First-principles data

compound & space group & system & theory & remark & WF [eV] & expt. \\
\hline
In5Ag2 & C2/m & (001) facet, 14.2 Å thin film & DFT (r2SCAN) & - & 4.1 & - \\
B1 LuS & - & (110) facet, 5.6 Å thin film & PBE+D3(BJ) & - & 3.1 & - \\
ZrSnSe2Te2 & Pm & sheet, 1 layer & DFT (PBE) & doubtful & 5.3 & - \\
YTaC2 & R-3m & (10-10) surface, 5.6 Å film & DFT (PBE) & - & 3.8 & - \\
TiN & P63/mmc & (10-10) surface, 5.0 Å film & DFT (r2SCAN) & - & 3.5 & TiN (Fm-3m): work function 3.75 eV \\
VTiC2 & R-3m & (10-10) facet, 4.3 Å thin film & DFT (PBE) & - & 4.3 & - \\
ordered Ge0.5Sn0.5C & R3m & (11-20) facet, 3.4 Å thin film & DFT (PBE) & - & 4.1 & - \\
pyrite-type CuS2 & - & (001) facet, 5.7 Å thin film & DFT (PBEsol) & - & 5.3 & - \\
FeTaP & Pnma & (010) facet, 7.1 Å thin film & DFT (LDA) & - & 4.9 & - \\
IrHfSi2 & Pmn21 & (100) facet, 6.1 Å thin film & revPBE & - & 4.3 & - \\
NiCoSi4 & R-3m & (11-20) facet, 5.7 Å thin film & DFT (PBEsol) & - & 4.9 & - \\
ScGe2SbS5 & P3m1 & 2D sheet, 2 ML & DFT (LDA) & doubtful & 6.6 & - \\